First-principles data

We ran ωB97X-D3(BJ) on the exit-channel complex of the gas-phase In(CH3)2F + Al(CH3)3 → In(CH3)3 + Al(CH3)2F ligand exchange (2S+1 = 1) and found that its d(In–F) for the bond broken by the reaction is 2.21 Å, its Mayer bond order of the reaction's scissile In–F bond is 0.23, its d(Al–C) for the bond broken by the reaction is 2.15 Å, its Mayer bond order of the reaction's scissile Al–C bond is 0.63, its r_In–C (bond formed during the reaction) is 2.36 Å and its Mayer bond order of the new In–C bond made by the reaction is 0.49.
When the gas-phase protolysis InF3 + CH3CH2OH → In(CH3CH2O)F2 + HF is calculated with ωB97X-D3(BJ), the length of the reacting In–F bond in the first reactant is 1.92 Å, the In–F Mayer bond order in the first reactant (reacting bond) is 0.91, the Hirshfeld partial charge on the In atom of the first reactant is 0.99 e, the length of the reacting H–O bond in the second reactant is 0.96 Å and the Mayer bond order of the reacting H-O bond in the second reactant is 0.98.
When the gas-phase protolysis InF3 + HN(CH3)2 → In(N(CH3)2)F2 + HF is calculated with ωB97X-D3(BJ), the length of the reacting In–F bond in the first reactant is 1.92 Å, the In–F Mayer bond order in the first reactant (reacting bond) is 0.91, the Hirshfeld partial charge on the In atom of the first reactant is 0.99 e, the length of the reacting H–N bond in the second reactant is 1.01 Å and the Mayer bond order of the reacting H-N bond in the second reactant is 0.98.